In2AlAs2Sb (P3m1), -0.8% biaxial strain in the (0001) plane; DFT-r2SCAN; lowest ω_opt(Γ) (< 0 if imaginary) 34.27 1/cm
TaWN2 (Pmm2, No. 25), +3% biaxial strain in the (010) plane; AM05; density of states within about 0.2 eV of the Fermi energy 0.441 states/eV per atom; mean Fermi velocity ⟨vF⟩ 4.793 10⁵ m/s
Mo3ZrS8 (P-6m2, No. 187); DFT-PBEsol (remark: doubtful: it includes the strain energy of another functional's geometry); formation energy -1.02 eV/atom
CoNi3Si8 (R-3m, No. 166); GFN1-xTB (tight binding); mean atomic volume 14.5 A^3/atom